{"compound": "amorphous InGaZnO4 quenched at 3 K/ps", "system": "O atom (bonded to 1 In, 1 Ga and 2 Zn; 2.67 Å from the defect) at interstitial H (charge -1; as H on metal; nearest metals In at 1.8 Å, Zn at 1.9 Å, Zn at 2.1 Å, Zn at 2.3 Å and In at 3.2 Å)", "method": "r²SCAN", "remark": "not checked against measurements; a learned potential made the glass; usually not the lowest form at this charge; includes a lasting rearrangement of the glass; without the cell's charged background, about 0.2 eV higher per unit of positive charge; with the core hole its sign may differ", "O 1s binding energy shift without final-state effects, relative to the O average in the defect-free film [eV]": -0.05, "initial-state contribution to the O 1s binding energy shift, referenced to the same atom with no defect present [eV]": -0.02}